Computed values

* substitutional Hf on one Al site 2.9 Å below the Al-terminated NiAl(100) surface: rev-vdW-DF2 height h of Hf above the top atoms of the bare surface -2.80 angstrom, Δr(Hf) relative to the lattice site 0.06 angstrom, distance between Hf and the closest Ni atom 2.57 angstrom, distance between Hf and the closest Al atom 2.92 angstrom, Bader charge on Hf 1.31 e, maximum host-atom displacement 0.15 angstrom